First-principles data

At the r²SCAN level, C substituting for N (next to 3 Ga and 1 In) in In4Ga3AlN8 (space group Cmm2) (1 in 16) shows a substitution energy of 3.28 eV.
At the r²SCAN level, the Al_Zn defect (next to 3 S and 1 Te) in rhombohedral Zn₃S₂Te (space group R3m) (1 in 12) shows a substitution energy of 1.21 eV.
At the GGA-PBEsol level, the Pd_Cu defect in monoclinic CuPt₂S₄ (space group P2/m) (1 in 4) shows a substitution energy of 0.41 eV.
According to PET-OMat-S (machine-learned potential), the Bi_Si defect in orthorhombic SnSiO₄ (space group Cmmm) (1 in 4) has a substitution energy of 5.57 eV.
At the r²SCAN+rVV10 level, Ge substituting for Si in orthorhombic Ba2SiO4 (space group Pnma) (1 in 4) shows a substitution energy of 3.89 eV.
At the MACE-MPA-0 (machine-learned potential) level, Sb substituting for Co in L12 TaCo3 (space group Pm-3m) (1 in 24) shows a substitution energy of 1.56 eV.
At the r²SCAN level, the Nb_Ti defect (6-fold site) in cubic CoTi₂ (space group Fd3̄m) (1 in 16) shows a substitution energy of 0.50 eV.
According to MACE-MPA-0 (machine-learned potential), Pb substituting for Sn in YRh2Sn (space group P4/mmm) (1 in 8) has a substitution energy of 0.80 eV.
At the r²SCAN level, Hf substituting for Y in Y2Sc6O (space group Fm-3m) (1 in 8) shows a substitution energy of -0.12 eV.
According to PET-MAD-S 1.6 (machine-learned potential), Sr substituting for In in antiperovskite Sc3InN (space group Pm-3m) (1 in 8) has a substitution energy of 5.37 eV.
According to SCAN+rVV10, the Lu_Sn defect in 4H-tin disulfide (space group P6₃mc) (1 in 8) (remark: doubtful: it includes the strain energy of another functional's geometry) has a substitution energy of -2.67 eV.
At the MACE-MPA-0 (machine-learned potential) level, Cl substituting for O in cubic perovskite BaNbO3 (space group Pm-3m) (1 in 24) shows a substitution energy of 4.18 eV.
According to r²SCAN, the Au_Ni defect in tetragonal Ga₅Ni (space group I4/mcm) (1 in 4) (remark: doubtful) has a substitution energy of 0.86 eV.
At the rVV10 level, the Ga_Al defect in cubic AlCu₃Te₄ (space group P4̄3m) (1 in 4) (remark: doubtful: it includes the strain energy of another functional's geometry) shows a substitution energy of 0.60 eV.
According to WC, the Br_N defect in trigonal molybdenum mononitride (space group P3m1) (1 in 18) (remark: doubtful: it includes the strain energy of another functional's geometry) has a substitution energy of 6.29 eV.
At the rev-vdW-DF2 level, the Ga_Al defect in tetragonal Al₄Cu₂Fe (space group I4/mmm) (1 in 20) (remark: doubtful: it includes the strain energy of another functional's geometry) shows a substitution energy of 0.32 eV.
According to rVV10, the Cl_Te defect (site 3 of 3) in triclinic Mo₄S₂Se₃Te₃ (space group P1) (1 in 6) (remark: doubtful: it relaxed to a cell whose proportions differ from the given one's by over 8%) has a substitution energy of -0.14 eV.
According to r²SCAN+D3(BJ), P substituting for Te (site 1 of 4) in In7GaTe4Se4 (space group Pm) (1 in 8) has a substitution energy of 1.29 eV.
At the DFT-LDA level, the Mn_Ti defect in trigonal titanium disilicide (space group P3₂12) (1 in 9) (remark: doubtful: it includes the strain energy of another functional's geometry) shows a substitution energy of 0.69 eV.
According to r²SCAN, the Pt_Ti defect in L12 Pd₃Ti (1 in 8) has a substitution energy of 2.14 eV.
At the HSE level, the Cl_Se defect in orthorhombic SnCdCu₂S₂Se₂ (space group Fmm2) (1 in 8) (remark: doubtful: it includes the strain energy of another functional's geometry) shows a substitution energy of 0.98 eV.
At the optB86b-vdW level, the P_C defect (4-fold site) in monoclinic SnSi₇C₂Ge₆ (space group Cm) (1 in 6) (remark: doubtful: it includes the strain energy of another functional's geometry) shows a substitution energy of -1.14 eV.
At the rMS-RPBEl level, the As_Pd defect in palladium (1 in 27) shows a substitution energy of -1.32 eV.
At the GGA-PBEsol level, the Nb_Ta defect in tetragonal TaHfN (space group P4/nmm) (1 in 8) shows a substitution energy of -0.01 eV.
At the r²SCAN level, the Ba_Sr defect in orthorhombic Sn₃GaAg₄Sr₂ (space group C222) (1 in 6) shows a substitution energy of -0.16 eV.
At the GGA-PBEsol level, In substituting for Ge in a sheet of SnGeTe3 (1 in 6) shows a substitution energy of 0.03 eV.
According to rVV10, Al substituting for Ga (site 4 of 6) in Ga6Te3SeS2 (space group Cm) (1 in 18) has a substitution energy of -0.15 eV.
According to GGA-PBEsol, the Si_Zn defect in tetragonal CZTS (space group I4̄) (1 in 4) (remark: doubtful) has a substitution energy of 1.88 eV.
According to GGA-PBEsol, the Al_Ga defect (site 4 of 4) in rhombohedral Ga₆AsSb₅ (space group R3) (1 in 12) has a substitution energy of 0.03 eV.
According to HSE, the Ge_Ga defect in tetragonal Ga₃MnBa (space group P4/mmm) (1 in 18) (remark: doubtful: it includes the strain energy of another functional's geometry) has a substitution energy of -0.02 eV.
According to r²SCAN+D3(BJ), As substituting for Te (site 1 of 3) in Ga4Al4Te3Se5 (space group P3m1) (1 in 9) (remark: doubtful) has a substitution energy of 0.98 eV.
According to HSE, the Lu_Ca defect in triclinic Al₂CaBa₂P₄ (space group P1̄) (1 in 4) has a substitution energy of -0.24 eV.